Simulation summary

formula  symmetry  method  result
ScPt9Sn2  P4/mmm  r2SCAN  avg. Bader vol. (Sc) 9.1 Å^3; avg. Bader vol. (Pt) 17.5 Å^3; avg. Bader vol. (Sn) 13.5 Å^3
ScSnH  P-6m2  r2SCAN  bare conduction-electron plasma energy Ep 5.62 eV; smallest eigenvalue of the unscreened plasma frequency tensor 2.61 eV; lowest plasmon energy ħω_pl 15.22 eV; interband threshold energy Eib 0.73 eV; solar absorptance αs (opaque) 45 %; T_lum (film thickness 10 nm) 24 %
SrSnGe2S6  C2/c  r2SCAN+rVV10 shifted to the HSE06 gap  calculated absorption onset relative to the band gap 0.21 eV; photon energy hν at the 10 per micron onset of direct absorption 2.74 eV; direct absorption coefficient at 589 nm 0.00 per μm; maximum theoretical PV efficiency for a 0.5-micrometer-thick absorber (direct absorption only) 15.9 %
BaSrMg2In2  P-3m1  r2SCAN  elastic constant C11 75.6 GPa; elastic constant C12 16.2 GPa; elastic constant C13 11.7 GPa; elastic constant C33 45.2 GPa; elastic constant C44 16.4 GPa; elastic constant C14 -0.4 GPa
GeCl4  P21/c  r2SCAN with spin–orbit coupling  valence-band spin-splitting energy 0.00 meV; valence-band spin-splitting coefficient α 0.00 eV Å; spin splitting of the conduction band 0.00 meV; CB spin-splitting coefficient α 0.00 eV Å
ScHfCoRu  F-43m  r2SCAN  magnetic moment 0.00 μ_B/atom
Co2Ni7Pt2  C2/m  r2SCAN  avg. Bader vol. (Co) 10.7 Å^3; avg. Bader vol. (Ni) 10.5 Å^3; avg. Bader vol. (Pt) 16.2 Å^3
FeSbO4  I-4m2  r2SCAN+U  ratio of bulk modulus to shear modulus 2.47; longitudinal wave speed cL 6.88 km s⁻¹; transverse acoustic velocity 3.52 km s⁻¹; Debye sound velocity vD 3.95 km s⁻¹; θD 508 K; κ_min 1.4 W/m-K